Computed values

1. Zr-Ni-Ru compound Zr₃NiRu₂ (P4/mmm): DFT (r2SCAN) net magnetization 0.0 μ_B/atom
2. K3V5O14 (P31m): r2SCAN + SOC r2SCAN Eg w/ SOC 2.43 eV